First-principles data

| compound | theory | remark | valence band offset Ev(AlInAs2) − Ev(Ge) [eV] | conduction band offset Ec(AlInAs2) − Ec(Ge) [eV] |
|---|---|---|---|---|
| AlInAs2 (112) (P-4m2) [zincblende (110)]/Ge (110) (Fd-3m) interface, lattice match 2 | r2SCAN+rVV10 with dielectric-dependent hybrid r2SCAN band edges | not checked against measurements | -0.81 | 0.17 |